Calculated properties

CaPbSeS (space group P4mm) by r²SCAN => ΔEf -1.5 eV atom⁻¹